Simulation summary

formula & space group & case & method & 3D H vacancy migration barrier [eV] \\
\hline
RbH & Pm-3m & ion: H, by: vacancy, directions: 3 & r²SCAN+rVV10 (on a learned potential's structures, which DFT didn't relax again where its forces were small, with any size correction from that potential's own relaxations) & 0.26 \\